Calculated properties

1. SrCu2GeS4 [P3_221]: HSE06 formation energy from the elements -0.9 eV atom⁻¹